Simulation summary

## tetragonal YbHf2Ta3Ge3 (ytterbium hafnium tantalum germanide) [I4/mmm, no. 139]
DFT (PBEsol) results
Eg (PBEsol, f bands excluded, Hubbard-I valence): 0.0 eV

## HgPtF6 [R-3m]
r2SCAN meta-GGA results
volume per atom: 12.5 Å³ per atom

## hexagonal Mo-Os compound MoOs3 [P63/mmc, no. 194]
r2SCAN meta-GGA results
net magnetization: 0.00 μB per atom

## LuPtSi [Pnma]
r2SCAN meta-GGA results
net magnetization: 0.00 μB per atom

## tetragonal KClF2 [P4/mmm, no. 123]
r2SCAN meta-GGA results
density ρ: 2.37 g/cc
energy relative to competing phases: 39 meV atom⁻¹
energy of cohesion: 2.75 eV per atom

## hexagonal NpB2 (neptunium boride) [P6/mmm, no. 191]
r2SCAN meta-GGA results
shear modulus μ: 167.3 GPa
Young's modulus E: 372 GPa

## tetragonal Fe2MoO6 (iron molybdenum oxide) [I4122, no. 98]
DFT (PBE) results
net magnetization: 0.00 μB per atom

## Cs2AgGaF6 [Fm-3m]
r2SCAN meta-GGA results
net magnetization: 0.00 μB per atom

## AlSnF6 [R-3]
r2SCAN meta-GGA results
formation energy per atom: -3.08 eV per atom

## cubic Yb-Lu-Mg compound YbLuMg2 [Fm-3m, no. 225]
r2SCAN meta-GGA results
shear modulus μ: 18 GPa
Young's modulus E: 46 GPa

## rhombohedral Ta-Zn compound Ta6Zn7 [R-3m, no. 166]
r2SCAN meta-GGA results
density ρ: 12.92 g/cc
energy relative to competing phases: -25 meV atom⁻¹
energy of cohesion: 4.62 eV per atom
N(EF): 0.326 per eV per atom

## tetragonal AgPaO3 (silver protactinium oxide) [I41/amd, no. 141]
DFT (PBE) results
volume per atom: 17.3 Å³ per atom

## antifluorite Rb2Te
an optimally tuned hybrid (PBE-based) results
tuned short-range exact-exchange admixture: 45.4 %
spread of the Wannier function used for tuning: 3.23 Å²

## Mn3Ni4Al [Im-3m]
r2SCAN meta-GGA results
energy relative to competing phases: 26 meV atom⁻¹
N(EF): 0.56 per eV per atom

## tetragonal Th2OsN4 (thorium osmium nitride) [I4/mmm, no. 139]
r2SCAN meta-GGA results
net magnetization: 0.00 μB per atom

## SrMn2As2 [I4/mmm]
r2SCAN meta-GGA results
volume per atom: 21.8 Å³ per atom

## 1T-TiS2
r2SCAN meta-GGA results
r2SCAN high-frequency relative permittivity: 16.10
measured: electronic permittivity 13.7 (in the basal plane, infrared reflectivity)

## cubic RhSCl [F-43m, no. 216]
r²SCAN+rVV10 results
net magnetization: 0.00 μB per atom

## trigonal V7B6S6 [P-31m, no. 162]
DFT (PBE) results
bulk modulus B: 136 GPa

## CdTe [P4/nmm], no spin
r²SCAN+rVV10 results
theoretical direct band gap: 0.78 eV
measured: CdTe (F-43m): band gap 1.5 eV (bulk)

## cubic Ra4S3 (radium sulfide) [Pm-3m, no. 221]
r²SCAN+rVV10 results
volume per atom: 40.5 Å³ per atom

## orthorhombic UAs2 (uranium arsenide) [Pnma, no. 62]
r2SCAN meta-GGA results
net magnetization: 0.68 μB per atom

## Na2Ba2W3O12 [P1]
r2SCAN meta-GGA results
density ρ: 5.10 g/cc
energy relative to competing phases: 87 meV atom⁻¹
energy of cohesion: 5.97 eV per atom

## cubic MgZrF6
the RPA on the volume (on PBE's orbitals) results
RPA atomic volume: 15.96 Å³ per atom

## orthorhombic InGaI2 (indium gallium iodide) [Pmma, no. 51]
r2SCAN meta-GGA results
net magnetization: 0.00 μB per atom

## monoclinic CsAg2F5 (cesium silver fluoride) [C2/c, no. 15]
r2SCAN meta-GGA results
volume per atom: 18.5 Å³ per atom

## imiterite (Ag2HgS2) [P21/c]
HSE06 hybrid DFT results
theoretical direct band gap: 1.45 eV

## tetragonal Ag2S (silver sulfide) [P42/nnm, no. 134]
HSE06 hybrid DFT results
theoretical direct band gap: 1.49 eV
measured: Ag2S (low-temperature monoclinic, P21/c): band gap 1.0 eV (298 K)

## Ca5Sn3 [I4/mcm], no spin
r2SCAN meta-GGA results
formation energy per atom: -0.72 eV per atom

## rhombohedral Lu2HfO4S [R-3m, no. 166]
DFT (PBE) results
formation energy per atom: -3.19 eV per atom

## orthorhombic Y-Pt-Au compound Y2Pt5Au [Pbam, no. 55]
r2SCAN meta-GGA results
volume per atom: 17.5 Å³ per atom

## cubic Sc-Pt-Ag compound ScPt2Ag [Fm-3m, no. 225]
DFT (PBE) results
volume per atom: 17.1 Å³ per atom